When gaseous OF2⁺ (doublet, cation of: oxygen difluoride) is calculated with ωB97X-D3(BJ), the central atom–ligand distance d(O–F) is 1.301 Å and the θ_F-O-F is 108 degrees.
We ran r2SCAN on InP (F-43m) with Se on 3.7% of the P sites (7.3×10²⁰ cm⁻³) (periodic array of neutral dopants, at the undoped r2SCAN+rVV10 lattice, no spin-orbit coupling) (remark: not checked against measurements) and found that its doping-induced valence band edge shift (aligned at the host cores) is -0.062 eV, its band-unfolding weight of the VBM state is 98 %, its Se character at the top of the valence band is 1.6 %, its energy shift of the bottom of the conduction band on doping, with the cores of the host atoms lined up is -0.099 eV, its unfolded spectral weight of the conduction band minimum is 97 % and its proportion of the CBM wavefunction residing on Se is 2.1 %.
When the reaction cyclo[C(CH2CH3)(SiCl)CHCHCHCH]* → (EtCp)* + SiCl* on Ni/Si-terminated NiSi(010) (axes b < a < c) is calculated with harmonic transition-state theory on rev-vdW-DF2 (remark: this method missed its lab check on barriers), the log10 kf(200 °C) in s⁻¹ is 5.9, the log10 kf(300 °C) in s⁻¹ is 7.2, the log10 kf(400 °C) in s⁻¹ is 8.1 and the log10 of the reverse rate coefficient in s⁻¹ per surface site at 300 °C, for unit coverages of the reacting species is 2.3.
When the PCl₃/α-Al₂O₃(0001) adsorption system, bare surface (molecular adsorption, coverage 0.73 nm⁻²) is calculated with RPBE-D3//r2SCAN+rVV10 (remark: not checked against measurements; at best metastable, as a reacted form is lower in r2SCAN+rVV10), the E_slab+ads − E_slab − E_ads,free is -0.75 eV.
When an O atom (bonded to 1 In and 3 Zn; 3.35 Å from the defect) at an O vacancy holding one H (charge -1; as H on metal; the missing O was bonded to 1 Ga and 3 Zn; nearest metals Ga at 1.7 Å, Zn at 2.0 Å, Zn at 2.5 Å, Zn at 2.6 Å and Zn at 3.3 Å) in amorphous oxide with a metal composition of In:Ga:Zn = 1:1:4 is calculated with LAK on r2SCAN geometries (remark: such values missed their lab check; a learned potential made the glass; it may ionize in a larger cell; metals trap two of the electrons, and in HSE06 such forms are almost never as stable as charge +1; includes a lasting rearrangement of the glass), the C_Q (e²qQ/h) of ¹⁷O is 3.94 MHz.
When a three-layer MoS₂/MoS₂/WS₂ van der Waals heterostructure in the AbA BaB AcA configuration (listed from the bottom up) (stacking notation starts at the bottom, capitals mark anions, common in-plane lattice imposed on the layers) is calculated with LDA (remark: not checked against measurements), the Δz between the facing atomic planes of layers 1 and 2 (bottom layer = 1) is 2.923 Å and the Δz between the facing atomic planes of layers 2 and 3 (bottom layer = 1) is 2.924 Å.
When an ordered monolayer of the thiol C11H24OS (R-SH → RS* + ½ H2, R = 11-hydroxyundecyl) on pristine Mo(110) (packing density 4.09 molecules/nm², 2 per supercell) is calculated with rev-vdW-DF2 (remark: this kind of calculation missed its lab check), the monolayer thickness (top atom of the uncoated surface to top atom of the molecules, excluding H) is 12.9 Å.
When one Y atom on free-standing monolayer 1H-MoS2 with O in place of both S atoms of one column is calculated with rev-vdW-DF2 on r2SCAN+rVV10 geometries (remark: the same calculation in r2SCAN+rVV10 missed its lab check), the Eb at the lowest-energy site, relative to the free atom (positive = bound) is 3.65 eV, the ETS − E_free atom for penetration through the sheet is 0.51 eV, the energy relative to an adatom on the pristine sheet at its deepest site is -1.12 eV and the energy of the penetration transition state referenced to the adatom on the pristine sheet is 3.05 eV.
When one impact of a neutral 25 eV Ar atom on amorphous SiO2 with 4.1 Si-CH3 per nm² (incident along the normal, aimed at a point 0.1 Å from the highest Si atom, on a line that passes 1.28 Å from H 1.7 Å above the top and 1.40 Å from C 0.8 Å above the top, slab at 0 K) is calculated with r2SCAN molecular dynamics (remark: one trajectory, not a mean; a learned potential made the glass), the largest depth attained by Ar along the inward normal from the uppermost host atom (negative above it) is -0.88 Å, the closest-approach distance r_min of the projectile to any carbon atom is 2.06 Å, the closest-approach distance r_min of the projectile to any hydrogen atom is 1.84 Å, the closest-approach distance r_min of the projectile to any oxygen atom is 1.86 Å and the closest-approach distance r_min of the projectile to any silicon atom is 1.62 Å.
We ran LDA on wurtzite AlN with Hf on 12.5% of the cation sites and compensating vacancies on 4.17% of the cation sites (stress-free, one quasi-random Al40Hf6N48 cell) (remark: the same calculation in r2SCAN+rVV10 missed its lab check) and found that its squared thickness-mode coupling factor k_t² is 19.3 %.
When one Br atom on free-standing graphene with a six-atom hole (one ring) whose 6 rim atoms are replaced by O is calculated with r2SCAN+rVV10 (remark: not checked against measurements; roughly relaxed, and needn't be a minimum or a saddle), the energy relative to the free atom (held at the neck of the widest channel) is 0.37 eV.
When an isolated pair of neutral Si and Fe atoms (lowest electronic state found, relative to the separate atoms) is calculated with scalar-relativistic CCSD(T) (remark: not checked against measurements), the V(r = 0.2 Å) is 7000.9 eV, the V(r = 0.25 Å) is 4478.9 eV, the V(r = 0.3 Å) is 2936.5 eV, the V(r = 0.35 Å) is 1981.1 eV, the V(r = 0.4 Å) is 1385.3 eV and the V(r = 0.45 Å) is 999.4 eV.
When a freestanding (100)-oriented antipolar Pbca ZrO₂ thin film with a thickness of 6 cation layers (planes indexed using lattice constants 10.1, 5.3, 5.1 Å, after adsorption of 1 HCl on each face of the 27 Å² cell) is calculated with HSE06 on r2SCAN+rVV10 geometries (remark: not checked against measurements; sensitive to the arrangement of H; the k-mesh can miss a band edge), the average ionization potential of the two surfaces is 8.46 eV, the electron affinity averaged over both surfaces is 3.67 eV and the calculated band-gap energy (counting any surface states) is 4.80 eV.
When silver-doped tetragonal ZrO₂ (space group P42/nmc) with Ag on 6.25% of its cation sites and compensating vacancies on 4.69% of its O sites (fully relaxed Zr₃₀Ag₂O₆₁ supercell, one special quasi-random structure) is calculated with PBEsol (remark: not checked against measurements), the calculated band-gap energy (counting any defect levels) is 2.70 eV.
We ran PBEsol on HSE06 geometries on P on N's site next to a vacancy of N in wurtzite GaN in P63mc (charge 0, spin 1/2, about Cs symmetry, nucleus: P with 4 Ga at 2.21 to 2.26 Å, part of the defect, 3.57 Å from the atom with the most spin) (remark: the isotropic part lacks core polarization; in a test radical the isotropic part was over 25% off the all-electron value) and found that its isotropic ³¹P hyperfine coupling constant is -12.7 MHz and its ³¹P anisotropic hyperfine coupling constant b (A∥ = a + 2b) is -0.88 MHz.
We ran optB88-vdW//r2SCAN+rVV10 on the reaction [C4H11O3Si]* + Ru(tmm)(CO)3 → [C4H11O3Si]Ru(tmm)(CO)2* + CO (Ru(tmm)(CO)3 = tricarbonyl(trimethylenemethane)ruthenium) at a full inhibitor layer of butyltrihydroxysilane (bound by Si(nBu)(OH)3 + NH2* → SiC4H11O3* + NH3; 3.4 per nm²), less one molecule per cell, on amorphous Si₃N₄, surface groups: 4.3 NH₂/nm² + 4.3 NH/nm² (cell footprint 1.16 nm²) (remark: not checked against measurements; its edge-sharing tetrahedra may be unusually reactive; one patch of a glass that a learned potential made; the reference layer relaxed to a lower form; the slab has a lower form) and found that its transition-state energy relative to the separated reactants is 0.85 eV, its activation barrier from the adsorbed state is 1.80 eV, its reaction energy to the adsorbed products, relative to the separated reactants is 0.64 eV and its reaction energy from the separated reactants to the separated products is 0.66 eV.
When the first transition state of Si-O bond breaking in the aqueous etching of SiO₂ by NH₃ (modeled with the Si(OSiH₃)₂(OH)-OSiH₃ cluster) (3 further explicit waters, etchant at 1 mol/L, associative path; at this point: Si-N forms) is calculated with B3LYP-D4/C-PCM, the Si-O bond distance (bond to the leaving group) is 1.633 Å, the absolute value of the imaginary frequency is 143 cm-1, the Si···N distance for the bond being formed is 2.514 Å and the entering group–reaction centre–leaving group angle is 83 degrees.
When the gas-phase dissociative electron attachment e⁻ + SiH(NEt2)2 → Si(NEt2)2 + H⁻ is calculated with B2GP-PLYP-D3(BJ)//ωB97X-D3(BJ) (remark: not checked against measurements), the thermochemical onset at 0 K is 1.37 eV.
When W in place of one Si atom in the top plane of the Si-terminated hexagonal MoSi2(10-11) surface is calculated with RPBE on rescaled rev-vdW-DF2 geometries (remark: the same calculation in rev-vdW-DF2 missed its lab check on pure metals), the energy to replace one silicon atom with tungsten using the elemental solids as reservoirs is 2.23 eV and the segregation energy E_seg with respect to the same type of site at a depth of 4.5 Å (negative if this site is favoured) is -0.21 eV.
We ran r2SCAN on wurtzite-type AlN with zinc substituted on 4.17% and tin on 4.17% of the cation sites (σ = 0, monodomain, single SQS configuration, Al₄₄Zn₂Sn₂N₄₈) (remark: the same calculation in r2SCAN+rVV10 missed its lab check) and found that its piezoelectric strain coefficient d33 is 5.0 pm/V, its piezoelectric strain coefficient d31 is -2.1 pm/V, its piezoelectric strain coefficient d15 is -2.8 pm/V and its substrate-clamped piezoelectric response d33,f along c is 3.86 pm/V.
When solid Ni(C6H9O2)2 (C6H9O2 has SMILES CC(=O)C(C)=C(C)[O-]) (1 formula unit per primitive cell of the P1̄ molecular crystal) is calculated with rev-vdW-DF2 (remark: this method missed its lab check on differences between like compounds; probably too high, as the crystal has no thermal expansion or disorder; a free molecule has an imaginary mode), the entropy change from crystal to vapour at 298 K and a pressure of 1 bar is 237 J/(mol K).
We ran harmonic transition-state theory on r2SCAN+rVV10//rev-vdW-DF2 on the reaction B2* → 2 B* on Ni-terminated δ-Ni2Si(100) (axes b < a < c) (remark: the same calculation in rev-vdW-DF2 missed its lab check on barriers; the saddle has no imaginary mode on a rigid slab; the surface itself rearranges; a lower minimum than the products' lies just after the saddle) and found that its log10 of the reverse rate coefficient in s⁻¹ per surface site at 300 °C, for unit coverages of the reacting species is 10.3.
We ran r2SCAN+rVV10//rev-vdW-DF2 on the dissociation of adsorbed SiH₂F₂ into adsorbed SiH₂F and F on W(110) (remark: not checked against measurements) and found that its ΔE_rxn (species adsorbed separately) is 0.12 eV.
We ran PW6B95-D3(BJ)//ωB97X-D3(BJ) on the gas-phase reaction ZrF₄ + CH₃OH → Zr(CH₃O)F₃ + HF (remark: the same calculation in ωB97M-V missed its lab check on transition metals' reaction enthalpies) and found that its enthalpy of reaction at 298 K is 26.1 kJ/mol.
We ran PBEsol ΔSCF on r2SCAN+rVV10 geometries on a Cl atom (bonded to Zr, and to Ti of the surface; Cl-Zr 2.51 Å, Cl-surface Ti 2.45 Å; one of 2 alike) of intact adsorbed ZrCl4 on bare C54-TiSi2(001) (coverage 0.64 per nm²) (remark: not checked against measurements; the thin slab distorts; the surface is metastable, as it has a lower form; partly dissociated, with a bond stretched by over 18%) and found that its Cl 2p3/2 XPS chemical shift referenced to Cl bonded to Zr in the free ZrCl₄ molecule after addition of the adsorbate-free surface's work function is -2.94 eV.
When the gas-phase reaction PMe2(NH2) → PMe2 + NH2 is calculated with CCSD(T)//PBE0-D3(BJ) (remark: not checked against measurements), the bond dissociation enthalpy at 298 K is 335.1 kJ/mol.
We ran ωB97M-V//ωB97X-D3(BJ) on the gas-phase dissociation BiF3⁺ → BiF2 + F⁺ (remark: not checked against measurements) and found that its dissociation energy at 0 K is 9.33 eV.
We ran PBE0-D3(BJ)//ωB97X-D3(BJ) on the gas-phase dissociative electron attachment e⁻ + HfCp2H2 → HfCpH2⁻ + Cp (remark: not checked against measurements; a ground state's spin is unsure) and found that its thermochemical onset at 0 K is 4.43 eV.
We ran ωB97X-D3(BJ) on the transition state of the gas-phase oxidative addition Rh(acac)(cod) + HCl → RhH(acac)(cod)Cl (singlet path; acac: acetylacetonate, cod: 1,5-cyclooctadiene) and found that its absolute value of the imaginary frequency is 648 cm-1 and its Hirshfeld charge of the first reactant fragment is 0.21 e.
When the reaction 2 Ru(dmbd)(CO)3(g) + 3 SiH3N(CH3)2(g) → Ru2Si3(s) + 3 CH3NCH2(g) + 6 C2H2(g) + 6 CO(g) + 10 H2(g) (dmbd: 2,3-dimethylbutadiene) is calculated with RPBE//rev-vdW-DF2 (remark: this method missed its lab check, putting depositions too far uphill), the electronic energy of reaction is 19.72 eV, the free energy change of the reaction at 200 °C, 1 bar of each gas is 4.16 eV, the free energy change of the reaction at 300 °C, 1 bar of each gas is 1.42 eV and the free energy change of the reaction at 400 °C, 1 bar of each gas is -1.33 eV.
When a two-atom system of uncharged H and V in free space (lowest state found, a positive value means V is the positive end of the dipole) is calculated with scalar-relativistic r2SCAN, the electric dipole moment at an internuclear distance of 0.6 Å is 0.89 D, the electric dipole moment at an internuclear distance of 0.7 Å is 1.07 D, the electric dipole moment at an internuclear distance of 0.8 Å is 1.17 D, the electric dipole moment at an internuclear distance of 0.9 Å is 1.22 D, the electric dipole moment at an internuclear distance of 1 Å is 1.24 D and the electric dipole moment at an internuclear distance of 1.1 Å is 1.30 D.
We ran r2SCAN+rVV10 with HSE06 band edges on interstitial C in trigonal Te in P3121 (remark: an unsure finite-size correction; a lower state may be missing; a charge may not be stable; this method missed its lab check on levels) and found that its zero-phonon transition energy for electron capture by the q = +1 defect is 0.36 eV, its E_rel (e⁻ capture at q = +1) is 0.14 eV, its average vibrational quantum for electron capture by a centre of charge +1 is 16 meV, its S (Huang–Rhys, lower bound) for e⁻ capture at q = +1 is 8.5, its classical electron capture barrier ΔEb (initial charge +1) is 0.09 eV and its emission bandwidth at room temperature for electron capture by a center of charge +1 is 0.20 eV.